Crystal	Space group	System	Theory	Remark	Result
baddeleyite-type HfO₂	-	tungsten in an interstitial position, charge -1, spin 1/2, about C1 symmetry, nucleus: O with 1 W at 2.11 Å and 3 Hf at 2.11 to 2.17 Å, 2.11 Å from the atom with the most spin	r²SCAN on HSE06 geometries	-	¹⁷O quadrupole coupling constant -2.25 MHz; ∫(ρ↑ − ρ↓) dV over the atom's Voronoi cell 0.049 electrons
InGaZnO₄	#10	defect pair of an aluminum substitutional on zinc and a nitrogen substitutional on oxygen, Ga and Zn ordered in rows, charge +1, spin 1/2, on the O site with 2 Ga and 2 Zn at a mean 2.03 Å, about Cs symmetry, nucleus: O with 2 Ga at 1.89 to 2.17 Å and 2 Zn at 1.96 to 1.99 Å, 2.81 Å from the atom with the most spin, mean of 2 alike	HSE06	the sign means little, as η is near 1	¹⁷O quadrupole coupling constant 2.50 MHz; ηQ 1
alpha-Al₂O₃	#167	defect pair of a missing aluminum atom and hydrogen in an interstitial position, charge 0, spin 1, about C1 symmetry, nucleus: O with 3 Al at 1.80 to 1.88 Å, 2.8 Å from the atom with the most spin	r²SCAN on HSE06 geometries	the ground state is unsure	¹⁷O quadrupole coupling constant -1.39 MHz; ∫(ρ↑ − ρ↓) dV over the atom's Voronoi cell 0.094 electrons
alpha-quartz SiO₂	-	aluminum substitutional on silicon, charge +1, spin 1, about C2 symmetry, nucleus: O with 2 Si at 1.59 to 1.63 Å, 2.54 Å from the atom with the most spin, mean of 2 alike	r²SCAN on HSE06 geometries	HSE06, which gave the structure, may spread the hole too far	¹⁷O quadrupole coupling constant -4.41 MHz; ∫(ρ↑ − ρ↓) dV over the atom's Voronoi cell 0.084 electrons